Simulation summary

Within r²SCAN, GeNb3O6 (P63/mcm) is found to have a plasma frequency ω_p of 2.10 eV, a root-mean-square Fermi velocity of 2.92 ×10⁵ m/s, a λ × ρ_0 of 36.8 ×10⁻¹⁶ Ω m², an ω_p,min of 0.33 eV, a max. plasma freq. of 2.56 eV and a ρλ product along the best axis of 24.9 ×10⁻¹⁶ Ω m².
Ga2AuCu5 (I4/mmm, tetragonal) was studied in r²SCAN, where its calculated band gap including spin-orbit coupling equals 0.00 eV.
RhLuO3 perovskite was studied in r2SCAN+SOC, where its spin splitting of the valence band equals 0.00 meV, its VB spin-splitting coefficient α equals 0.00 eV Å, its conduction-band spin splitting Δ_c equals 0.00 meV and its conduction-band spin-splitting constant α equals 0.00 eV Å.
InTaVO6 (C2/c) was studied in r2SCAN+U, where its K_0 equals 181 GPa.